transfer of the trimethylenemethane ligand from adsorbed Ru(tmm)(CO)$_2$ to the Ru(10$\bar{1}$5) surface to leave adsorbed Ru(CO)$_2$, tmm: trimethylenemethane / optB88-vdW//rev-vdW-DF2 (remark: the same calculation in rev-vdW-DF2 missed its lab check; the saddle is mainly another motion than the bond's breaking) / E$_a$ from the adsorbed reactant 0.26 eV
BHBr* → BBr* + H* on Mo(110) / r2SCAN+rVV10//rev-vdW-DF2 (remark: the same calculation in rev-vdW-DF2 missed its lab check) / E$_a$ from the adsorbed reactant 0.33 eV